Computed values

Formula; Symmetry; Case; Method; Remark; Result
dihafnium silicide; I4/mcm; -; optB88-vdW//rev-vdW-DF2; not checked against measurements; "free energy of formation at 200 °C from harmonic phonons -0.652 eV per atom; free energy of formation at 300 °C from harmonic phonons -0.648 eV per atom; free energy of formation at 400 °C from harmonic phonons -0.644 eV per atom"
the reaction C2H6* → 2 CH3* on Rh(211); -; -; RPBE//rev-vdW-DF2; not checked against measurements; ΔE of reaction with adsorbates at infinite separation -0.02 eV
the gas-phase dissociation SiMe2(OSiMe3)⁻ → SiMe2⁻ + OSiMe3; -; -; ωB97M-V//ωB97X-D3(BJ); not checked against measurements; reaction energy for dissociation at 0 K 5.23 eV
InGaZnO4 (amorphous); -; "O atom (bonded to 2 In and 2 Zn; 3.81 Å from the defect) at interstitial H (charge -1; as a hydroxyl; nearest metals In at 2.5 Å, Ga at 2.6 Å, Ga at 2.7 Å, In at 2.8 Å and Ga at 2.9 Å)"; HSE06 on r2SCAN geometries; "such values missed their lab check; a learned potential made the glass; metals trap two of the electrons, and in HSE06 such forms are almost never as stable as charge +1"; ¹⁷O C_Q -3.51 MHz
CuAl; C2/m; interstitial Cu, in an open site, not as a dumbbell, lowest such form found, cell with β = 125°; DFT-r2SCAN; -; "defect relaxation volume (100-site supercell) 8.0 Å3; Q_Bader(Cu_i) -1.70 e"
hydroxylated α-Al2O3(0001) with 15.3 bridging OH/nm²; -; "reaction O-H* + O-AlMe2* → (O)2AlMe* + CH4 (later ligand exchange; following O-H* + AlMe3 → O-AlMe2* + CH4; the grafted Al is bonded to one O and one OH of the surface), 1.37 nm² surface cell"; r2SCAN+rVV10; this method missed its lab check on barriers; "barrier height 0.75 eV; ΔE‡_rev (adsorbed products) 1.94 eV"
gaseous Hf(NMe2)2(OiPr); -; name: bis(dimethylamido)(isopropoxo)hafnium; binary-encounter-Bethe (BEB) theory on Hartree-Fock orbitals with an ωB97M-V threshold; "not checked against measurements; Hartree-Fock's electronic state may differ from DFT's"; "σ_max (total electron-impact ionization) 29.5 Å²; electron kinetic energy at the ionisation cross-section peak (E_peak) 76 eV"
diamond (carbon); -; F_i; DFT-HSE06; "a lower state may be missing; this method missed its lab check"; "highest stable charge state 1 e; lower end of the stable charge-state range -1 e"